Calculated properties

rev-vdW-DF2 gives CCF₂* → CCF* + F* on Ir(111) a C-F distance in the transition state (breaking bond) of 1.92 Å, a magnitude of the transition state's imaginary frequency (rigid slab) of 284 cm-1, a net Bader charge on the adsorbate in the transition state of -0.78 e and a zero-point correction to the forward barrier of -0.05 eV.
rev-vdW-DF2 gives the reaction CH3F* → CH3* + F* on Si-terminated C54-TiSi2(111) a C-F distance in the transition state (breaking bond) of 1.86 Å, a magnitude of the transition state's imaginary frequency (rigid slab) of 551 cm-1, a net Bader charge on the adsorbate in the transition state of -0.41 e and a zero-point correction to the forward barrier of -0.10 eV.